First-principles data

Calculations on C₂₆H₂₂N₄O₆ (P-1, No. 2) with r2SCAN+rVV10 yield a bulk modulus of 17 GPa.